{"compound": "PtCuNi2", "space_group": "P4/mmm", "method": "r2SCAN", "D(E) averaged from about 0.4 eV below to about 0.4 eV above EF [states/eV per atom]": 1.019, "spin polarisation in the vicinity of the Fermi level [%]": -53.35, "largest normal-mode wavenumber at the simulation cell's Brillouin-zone center [cm-1]": 273.1, "largest on-site spin moment [Bohr magnetons]": 0.739, "ΔE_mix vs. Pm-3m PtNi3 and Pm-3m PtCu3 [meV per atom]": 44.65}